First-principles data

[r2SCAN molecular dynamics] reconstructed clean β-Si₃N₄(0001), one impact of a neutral 5 eV Cl atom, incidence along the surface normal, lateral distance 1.78 Å to the N atom 0.8 Å below the top and 0.46 Å to the Si atom 1.9 Å below the top, slab temperature 0 K (remark: one trajectory, not a mean): largest depth attained by Cl along the inward normal from the uppermost host atom (negative above it) = 0.20 Å, smallest projectile–N internuclear distance during the collision = 2.08 Å, smallest projectile–Si internuclear distance during the collision = 1.84 Å